IrMgO<sub>4</sub> [Pnc2], T/K = 300 by DFT-r2SCAN → frequency below which heat is carried in 100 nm grains (50%) 106 cm-1, frequency below which heat is carried in 100 nm grains (90%) 230 cm-1
ordered KTe<sub>0.5</sub>S<sub>1.5</sub> [P2<sub>1</sub>/c], T/K = 300 by r2SCAN+rVV10 → frequency below which heat is carried in 100 nm grains (50%) 32 cm-1, frequency below which heat is carried in 100 nm grains (90%) 97 cm-1
AlPbCa<sub>2</sub>F<sub>9</sub> [P-1], T/K = 300 by r2SCAN+rVV10 → frequency below which heat is carried in 100 nm grains (50%) 70 cm-1, frequency below which heat is carried in 100 nm grains (90%) 322 cm-1
LaYS3 [P21/m], at 300 K by DFT-r2SCAN → frequency below which heat is carried in 100 nm grains (50%) 55 cm-1, frequency below which heat is carried in 100 nm grains (90%) 147 cm-1
K2CdSn [Cmcm], at 300 K by DFT-r2SCAN → frequency below which heat is carried in 100 nm grains (50%) 31 cm-1, frequency below which heat is carried in 100 nm grains (90%) 94 cm-1
Sn<sub>3</sub>FeCu<sub>2</sub>S<sub>8</sub> [R-3m], T/K = 600 by DFT-r2SCAN → frequency below which heat is carried in 100 nm grains (50%) 46 cm-1, frequency below which heat is carried in 100 nm grains (90%) 135 cm-1
GdBaCl<sub>5</sub> [C2/c], T/K = 300 by r2SCAN+rVV10 → frequency below which heat is carried in 100 nm grains (50%) 48 cm-1, frequency below which heat is carried in 100 nm grains (90%) 164 cm-1
CrGaSe<sub>3</sub> [Cmc2<sub>1</sub>], T/K = 600 by r2SCAN+rVV10 → frequency below which heat is carried in 100 nm grains (50%) 63 cm-1, frequency below which heat is carried in 100 nm grains (90%) 111 cm-1
NbLaO<sub>4</sub> [I4<sub>1</sub>/a], T/K = 600 by DFT-r2SCAN → frequency below which heat is carried in 100 nm grains (50%) 70 cm-1, frequency below which heat is carried in 100 nm grains (90%) 368 cm-1
TaOBr3 [C2/m], at 600 K by r2SCAN+rVV10 → frequency below which heat is carried in 100 nm grains (50%) 116 cm-1, frequency below which heat is carried in 100 nm grains (90%) 716 cm-1
PtAgO<sub>2</sub> [P2/m], T/K = 300 by DFT-r2SCAN → frequency below which heat is carried in 100 nm grains (50%) 152 cm-1, frequency below which heat is carried in 100 nm grains (90%) 294 cm-1
trigonal NiTiTeO₆ [No. 163], T = 300 K by r2SCAN+U → frequency below which heat is carried in 100 nm grains (50%) 96 cm-1, frequency below which heat is carried in 100 nm grains (90%) 271 cm-1
SnBaS<sub>2</sub> [P2<sub>1</sub>/c], T/K = 300 by r2SCAN+rVV10 → frequency below which heat is carried in 100 nm grains (50%) 44 cm-1, frequency below which heat is carried in 100 nm grains (90%) 116 cm-1
InCoLa<sub>3</sub>S<sub>7</sub> [P6<sub>3</sub>], T/K = 300 by DFT-r2SCAN → frequency below which heat is carried in 100 nm grains (50%) 35 cm-1, frequency below which heat is carried in 100 nm grains (90%) 96 cm-1
Ba8V7O22 [C2/m], at 600 K by r2SCAN+U → frequency below which heat is carried in 100 nm grains (50%) 57 cm-1, frequency below which heat is carried in 100 nm grains (90%) 370 cm-1
Cr<sub>2</sub>MnZnF<sub>8</sub> [C2/m], T/K = 300 by r2SCAN+U → frequency below which heat is carried in 100 nm grains (50%) 81 cm-1, frequency below which heat is carried in 100 nm grains (90%) 244 cm-1